First-principles data

compound & space group & case & theory & magnetic moment [μB per atom] \\
\hline
Co2Cu3Au3 & P2/m, #10 & - & DFT (PBEsol) & 0.4 \\
U3RuRh2Sn3 & P-6, #174 & biaxial ε∥ = +1.5%, (0001) plane & DFT (PBEsol) & 0.6 \\
DyCuPb & P63mc & - & DFT (PBEsol) & 1.6 \\
Cs2MnF4 & I4/mmm, #139 & - & N12 & 0.7 \\
LiFeSe2 & I41/amd, #141 & - & WC & 0.6 \\
Ni7Cu2 & C2/m, #12 & - & DFT (r2SCAN) & 0.5 \\
LaFe4Al8 & I4/mmm & -2.25% biaxial strain in the (001) plane & DFT (PBEsol) & 0.4 \\
MoAsO5 & C2/c, #15 & pressure: 4 GPa & hybrid DFT (HSE06) & 0.1 \\